ScAsS3 (space group No. 62) was studied in hybrid DFT (HSE06), where its calculated least direct gap equals 1.71 eV.